Formula & System & Theory & Calculated energy gap [eV] \\
\hline
SnSSe & 2D sheet, biaxial strain ε_∥ = -1% & HSE06@PBE & 1.59 \\